First-principles data

formula; symmetry; case; functional; remark; result
P substituting for Cu at the metastable form of the coincidence interface of Al-terminated θ-CuAl2(001) with Ta-terminated WC-type TaN(0001); -; one solute atom per 1.08 nm², matched at 3:15 surface cells, rotated by 15°, TaN strained by 0.1% and -3.7%; GGA-PBEsol; "not checked against measurements; an idealized interface, with no sites tried inside the TaN; the clean interface may be only metastable"; lowest segregation energy, referenced to a substitutional site in bulk CuAl2 (negative values favour segregation) -1.57 eV
zircon (O4SiZr); -; silicon monovacancy (V_Si), 0 charge state, S = 1, near-C1 symmetry; r²SCAN on HSE06 geometries; "a lower, rearranged state exists; the state is in doubt"; "net spin magnetization summed over all O sites 1.99 electrons; net spin magnetization summed over all Si sites 0.00 electrons; net spin magnetization summed over all Zr sites 0.01 electrons"
bare Pt(111); -; "Pt atom (in C9H15Pt; bonded to 8 C) of the adsorbed product of the step Pt(MeCp)Me3 → C9H15Pt* + H* (Pt(MeCp)Me3 dissociates at a C-H bond of the ring's methyl), coverage 0.94 per nm²"; RPBE ΔSCF on r²SCAN+rVV10 geometries; "not checked against measurements; the program warned about the relaxation's electronic state; the product may have lower forms; a charge-transfer final state, so the main line may lie higher; less sure for a transition metal in a compound"; core-level Pt 4f7/2 binding-energy shift (relative to Pt bonded to 8 C in gaseous Pt(MeCp)Me3, after adding the adsorbate-free surface's work function) -0.35 eV
the gas-phase oxidative addition RhCl(PF3) + CH3OH → RhH(CH3O)Cl(PF3); -; -; PW6B95-D3(BJ)//ωB97X-D3(BJ); the same calculation in ωB97M-V missed its lab check on activation energies; ΔH‡ (298 K, singlet path, vs. separated reactants) 18.8 kJ mol⁻¹
La/W-codoped ZrO2 in the antipolar Pbca phase, 12.5 cation% La and 6.25 cation% W; -; relaxed lattice parameters and positions (zero stress), one Zr26La4W2O64 SQS, no configurational averaging; r2SCAN meta-GGA; not checked against measurements; ΔE relative to the polar Pca2_1 phase 5.9 meV per formula unit
rearranged form of bare monoclinic ZrO2(001), after replacing 2.8 O per nm² by 2 Br each; -; reaction O(surface) + 2 HBr(g) → 2 Br(surface) + H2O(g), 1.07 nm² cell; r²SCAN+rVV10; "not checked against measurements; a rebuilt layer, which a real surface needn't reach"; "cumulative average reaction energy up to this coverage, starting from zero -1.97 eV; mean ΔE_rxn from 0.9 nm⁻² up to this coverage -1.40 eV"
gas-phase dissociative electron attachment e⁻ + SbMe2(NEtMe) → SbMe(NEtMe) + CH3⁻; -; -; PBE0-D3(BJ)//ωB97X-D3(BJ); not checked against measurements; thermodynamic energy threshold E_thr at 0 K 2.45 eV
gas-phase reaction GaCl3(py) → GaCl3 + pyridine; -; py: pyridine; a collision-limit estimate on ωB97M(2)//PBE0-D3(BJ); not checked against measurements; upper limit of log10 k∞ (k∞ in s⁻¹) at 200 °C 1.8
cubic CTa; No. 225; rhodium on the tantalum site (Rh_Ta), element-rich limits at μi = μi(pure element) or where a vacancy formation energy reaches zero, other compounds neglected; r2SCAN meta-GGA; not checked against measurements; "solution energy of Rh under Ta-rich conditions, relative to bulk Rh 2.84 eV; solution energy of Rh under C-rich conditions, relative to bulk Rh 2.21 eV"
4H-CSi; -; sodium on the carbon site (Na_C), 4H, Na on the C(h) site, relaxed off-center into an interstitial–vacancy-like configuration, q = +2, 1 unpaired electron; r²SCAN + T-matrix; "not checked against measurements; the defect's scattering is probably a little low; a charged defect's resonance can depend on the cell's size; leaves out scattering by the defect's spin or reorientation"; lowest phonon scattering resonance frequency (sharp or broad) from phase-shift analysis 3.4 THz
reaction MoBr4* + H* -> MoBr3* + HBr* on silicon-terminated Mo3Si(110) precovered with 14.8 H/nm²; -; A = 1.35 nm²; rev-vdW-DF2; "this method missed its lab check on clean surfaces' barriers; the layer rearranges into a higher form than its reference, and a lower one may exist; an adsorbed state may be short-lived; the barrier may be too high, as the path starts above the reactants' lowest state"; activation barrier from reactants adsorbed at infinite separation 2.07 eV
non-crystalline In–Ga–Zn oxide with [In]:[Ga]:[Zn] = 1:4:1; -; "O atom (bonded to 2 In and 2 Ga; to 2 In and 1 Ga without the defect; 3.20 Å from the defect) at interstitial H (charge -1; as H on metal; nearest metals Ga at 1.8 Å, In at 1.9 Å, Ga at 2.2 Å, Ga at 3.2 Å and Ga at 3.3 Å)"; HSE06 on r²SCAN geometries; "such values missed their lab check; a learned potential made the glass; usually not the lowest form at this charge; includes a lasting rearrangement of the glass"; ¹⁷O quadrupole coupling C_Q (eQV_zz/h) 2.86 MHz
SiH2I2(ads) → SiH2I(ads) + I(ads) on Si-terminated RhSi(011), MnP structure with axes b < a < c, at an Cl precoverage of 8.8 nm⁻²; -; A = 1.58 nm²; rev-vdW-DF2; "this method missed its lab check on clean surfaces' barriers; a lower path may have been missed; any barrier to entering the layer is left out"; saddle-point energy with respect to the gaseous reactant 0.19 eV
Mg-Mo co-doped m-ZrO2 (P21/c), 6.25 cat% Mg and 6.25 cat% Mo; -; relaxed lattice parameters and positions (zero stress), one Zr28Mg2Mo2O64 SQS, no configurational averaging; r2SCAN meta-GGA; not checked against measurements; ΔE relative to the polar Pca2_1 phase -40.6 meV per formula unit
gas-phase dissociative ionization e⁻ + Cu(acac)(NMe3) → Cu(acac) + NMe3⁺ + 2 e⁻; -; acac: acetylacetonato; r²SCAN-D4//ωB97X-D3(BJ); not checked against measurements; thermodynamic energy threshold E_thr at 0 K 8.91 eV
gaseous WCl5(py)⁻; -; triplet, anion of: pentachloro(pyridine)tungsten; PBE0-D3(BJ)//ωB97X-D3(BJ); the singlet is spin-contaminated, so the true gap is probably about twice this; triplet-to-singlet electronic energy change 0.32 eV
cubic CTi; No. 225; V_Ti–He complex, 5 Ti and 14 C around the He atom, C of the host moved out of lattice position; r2SCAN meta-GGA; "not checked against measurements; the lone vacancy reconstructs, with host C displaced off the lattice sites"; "binding energy Eb between the vacancy and the He interstitial (zero-point vibrations omitted, positive if binding is favourable) 3.26 eV; interstitial He–vacancy binding energy including zero-point energy (positive = attractive) 3.29 eV"
fluorinated α-Al2O3(0001) with 10.2×10¹⁴ F/cm²; -; top Al atom (originally bonded to 3 F and 3 O) carrying 3 OiPr (the surface has 3 F fewer), reconstructed surface, 1.37 nm² cell; r²SCAN+rVV10; the surface has many rebuilt forms, and lower ones may exist; "net Bader charge on the Al atom 2.60 e; sum of the Bader charges of the ligands -2.52 e; outward atomic displacement of Al 0.13 Å; shortest Al-surface bond distance, d_min 1.95 Å; residual coordination number of the Al atom to the surface 3"
amorphous Ta2O5 with 4.7 OH per nm²; -; "C atom (in C9H17N2Zr; bonded to 3 H and N; one of 4 alike) of the adsorbed product of the step O-H* + ZrCp(NMe2)3 → O-Zr(C5H5)(NMe2)2* + HNMe2, coverage 0.79 per nm²"; r²SCAN ΔSCF on r²SCAN+rVV10 geometries; "not checked against measurements; one small patch, and a learned potential made the glass; the surface is metastable, as it has a lower form; the product may have lower forms"; "C 1s BE shift vs. C bonded to 3 H and N in ZrCp(NMe2)3(g) -0.20 eV; initial-state part of the C 1s shift (relative to C bonded to 3 H and N in gaseous ZrCp(NMe2)3) 0.46 eV; screening part of the C 1s XPS binding-energy shift relative to C bonded to 3 H and one N in gas-phase CpZr(NMe2)3 -0.66 eV"
2H-AlN; -; rhenium on the aluminum site (Re_Al), charge -1, spin 5/2, about C3v symmetry, nucleus: Al with 4 N at 1.85 to 1.90 Å, 3.22 Å from the atom with the most spin, mean of 3 alike; DD-PBE0 on HSE06 geometries; the isotropic part lacks core polarization; "²⁷Al isotropic hyperfine coupling constant 5.99 MHz; b(²⁷Al) = (A∥ − A_iso)/2 0.58 MHz"
amorphous GeSe; -; one He atom, at one cell's bottleneck, centred 2.5 Å from the nearest atom of the undisturbed glass, closest contact He to Se 2.78 Å; r²SCAN on r²SCAN+rVV10 geometries; "not checked against measurements; a learned potential made the glass"; "activation energy of permeability (peak of the lowest-barrier path across the glass, gas-phase reference) 0.34 eV; activation energy for diffusion, from the most stable site to the top of the easiest path through the glass 0.33 eV"
bare tetragonal SrTiO3(001), TiO2-ended; -; ordered monolayer of the sulfonic acid C18H38O3S (R-SO3H → RSO3* + H*, R = octadecyl, H* on a surface anion), areal density 3.3 nm⁻², 1-molecule supercell; optB88-vdW on rev-vdW-DF2 geometries; not checked against measurements; grafting energy per molecule from the vapour onto the ungrafted surface (favourable when negative) -4.94 eV
interstitial-type H defect near the interface of an orthorhombic HfO2(100) layer on non-crystalline SiO2; -; 1.0 Å inside a-SiO2 from interface 2, coordinated by 1 O (q = +1) or by 1 Hf and 1 Si (q = -1); HSE06 hybrid DFT; "one site in one model; a metastable level; the H stays a proton, with its electrons on the stack's own atoms; this method missed its lab check; includes rebonding"; "vertical trap level above EV of orthorhombic HfO2 for charge 0 to +1 3.74 eV; E_relax after vertical transition (0 → +1) 1.76 eV; ΔQ (+1/0) 6.9 amu^½ Å"
non-crystalline In–Ga–Zn oxide with [In]:[Ga]:[Zn] = 1:3:6; -; "O atom (bonded to 1 Ga and 3 Zn; 3.24 Å from the defect) at an O vacancy with one H 2.5 Å away (charge -1; as H on metal; the missing O was bonded to 1 Ga and 2 Zn; the metals nearest to the vacant site are Zn at 1.3 Å, Ga at 1.7 Å, Ga at 2.8 Å, Zn at 2.9 Å and Zn at 3.4 Å)"; r2SCAN meta-GGA; "not checked against measurements; a learned potential made the glass; metals trap two of the electrons, and in HSE06 such forms are almost never as stable as charge +1; without the cell's charged background, about 0.2 eV higher per unit of positive charge; with the core hole its sign may differ"; "O 1s BE shift (initial state only) vs. mean O BE of the defect-free film -0.63 eV; defect-induced initial-state shift in the O 1s binding energy of the same atom -0.35 eV"
amorphous In-Ga mixed oxide with a molar In-to-Ga ratio of 1:5; -; "Ga atom (bonded to 5 O; 3.79 Å from the defect) at an O vacancy (charge +2; the missing O was bonded to 1 In and 2 Ga; nearest metals Ga at 1.9 Å, In at 2.2 Å, Ga at 2.3 Å, Ga at 3.2 Å and Ga at 3.3 Å)"; HSE06 on r²SCAN geometries; "such values missed their lab check; a learned potential made the glass"; quadrupole interaction constant C_Q of the ⁷¹Ga nucleus 15.9 MHz
third transition state (TS3) on the pathway in which NH2O⁻ attacks GeH(OH)2-SiH3 (a cluster representing SiGe) in water and cleaves its Ge–Si bond; -; "3 further explicit waters, etchant at 1 mol/L, associative path; at this point: H transfer"; B3LYP-D4/C-PCM; -; "distance between the central Ge and the leaving Si 4.194 Å; modulus of the imaginary frequency ωi 1116 1/cm"
HfZrO4; Pc; Ga on Hf's site next to Ti on Hf's site, an ordered alloy, in its lowest form at each charge; HSE06 hybrid DFT; "the pair may not be bound; its two charges lie on unlike sites or axes; not checked against measurements"; "charge-state transition level (-/2-) referenced to the VBM 3.98 eV; linear pressure coefficient of ε(-1/-2) − E_VBM 14 meV/GPa; rate of change with pressure of EC − ET for the (-1/-2) level -3 meV/GPa"
bare Al(111) surface; -; band of the Mo-C stretch of C bonded to Mo and O (one mode per cell) at the reacting site after the step Mo(CO)6 → Mo(CO)5* + CO*, simulation cell of 1.1 nm²; rev-vdW-DF2; "such values missed their lab check in r2SCAN+rVV10; the product may have lower forms"; harmonic wavenumber 402 1/cm
cubic Ir; No. 225; In impurity on the (111) surface, unreconstructed vicinal (332) surface, close-packed B-type steps (triangular microfacet), terrace width 12.5 Å, one In per 8.1 Å of step length, relative to In substituting for a surface Ir atom at the terrace center; r²SCAN+rVV10 on rescaled PBEsol geometries; not checked against measurements; "E_site (solute replacing Ir at the step edge) -0.62 eV; site energy for substitution of a top-layer Ir atom at the foot of the step 1.37 eV; relative energy of the step-bound adatom configuration (additional Ir atom taken at the bulk energy per atom) -0.34 eV; site energy as a terrace adatom (extra Ir atom referenced to the bulk) 0.42 eV"
a 4-atom Fe cluster on bare CoSi2(111), ending in a Si-Co-Si trilayer; -; lowest form found, unreacted with the surface; r²SCAN+rVV10; "this method missed its lab check; its magnetic state differs between methods; the flat form isn't level"; "average adatom–adatom binding energy per atom of the cluster, isolated-adatom reference (positive = attractive) -0.67 eV; ΔE for detaching one adatom to infinite separation on the surface -0.61 eV; formation energy per atom relative to the bulk metal 0.00 eV; binding energy per atom relative to free atoms (positive = bound) 4.89 eV; E_2 + E_2 − EN (adsorbed clusters, N the total number of atoms) 0.80 eV"
amorphous In-Ga oxide (In:Ga = 2:1); -; "O atom (bonded to 1 In and 2 Ga; 3.32 Å from the defect) at interstitial H (charge -1; as H on metal; nearest metals Ga at 1.6 Å, In at 2.5 Å, In at 2.8 Å, In at 3.0 Å and Ga at 3.2 Å)"; LAK on r²SCAN geometries; "such values missed their lab check; a learned potential made the glass; usually not the lowest form at this charge"; ¹⁷O quadrupole coupling C_Q (eQV_zz/h) 4.82 MHz
polar orthorhombic (space group No. 29) HfO2 co-substituted with La (3.12% of cation sites) and Y (3.12% of cation sites) plus compensating O-site vacancies (1.56% of O sites); -; at zero stress, single quasirandom Hf30LaYO63 supercell without domain walls, tensor axes: 1 long axis, 3 along P (P = 0 in fluorite); GGA-PBEsol; not checked against measurements; "piezo coefficient d33 -2.4 pm/V; piezo coefficient d31 -2.1 pm/V; piezo coefficient d32 -2.5 pm/V; piezo coefficient d15 -2.5 pm/V; piezo coefficient d24 7.1 pm/V; effective thin-film piezoelectric constant d33,f, clamped in plane, along c -3.87 pm/V"